First-principles data

When PdPbBr6 (R-3m) is calculated with PBEsol+DMFT, the calculated band-gap energy is 0.00 eV.
When Y₂CoCu (P4/mmm) is calculated with r²SCAN (remark: not the ground state), the density of states N(E) averaged over approximately EF ± 0.2 eV is 0.631 states/eV per atom, the avg. Fermi velocity vF is 5.105 10⁵ m/s, the electron spin polarization in an energy window around EF is 9.80 %, the polycrystalline shear modulus in the Voigt-Reuss-Hill approximation is 40.04 GPa, the E_VRH is 101.8 GPa and the c11 is 129.0 GPa.
When elemental rhodium (R3̄m) (pressure: 1.5 GPa) is calculated with r²SCAN, the unit cell dimension a is 2.689 Å, the c-axis lattice parameter is 19.73 Å, the ρ is 12.45 g/cm3, the mean nearest-neighbour distance is 2.677 Å, the shortest bond length from Rh to its first coordination sphere is 2.677 Å and the maximum distance from Rh to its first-shell neighbors is 2.706 Å. Experiment gives Rh (Fm-3m) at ambient pressure a density of 12.41 g/cm³ (wrought metal).
When K₂HgSiTe₄ (P4₂/mcm) (P4̄2m-ordered, unlike-pair fraction 0%) is calculated with PBEsol+D3(BJ) (remark: doubtful: it includes the strain energy of another functional's geometry), the total energy with respect to the I4̄2m-ordered phase is 29.46 meV atom⁻¹.
We ran MS0 on SnCd3STe3 (P3m1) (+0.8% biaxial strain in the (11-20) plane) and found that its cell volume per atom is 33.9 Å3/atom.
When Cd₂GaBiO₆ (R3) is calculated with GGA-PBEsol, the c44 is 55.25 GPa, the Poisson's ratio (Voigt–Reuss–Hill average) is 0.320, the longitudinal wave speed cL in a polycrystal is 5.259 km s⁻¹, the speed of sound (shear waves, polycrystal) is 2.707 km s⁻¹ and the elastic-constant Debye temperature TD is 390.9 K.
We ran GGA-PBEsol on Ti₄Mn₃Ru (Pmmm) (-2.4% biaxial strain parallel to (001), zero out-of-plane strain) and found that its magnetic moment per atom is 0.00 μB per atom.
When Mg₆Zr₃Sc₅ (Amm2) (Amm2-ordered, unlike-pair fraction 25%) is calculated with r²SCAN, the ρ is 3.260 g/cm3, the mean nearest-neighbour distance is 3.155 Å, the unit cell dimension a is 4.570 Å, the b-axis length is 4.571 Å and the c-axis lattice parameter is 31.42 Å.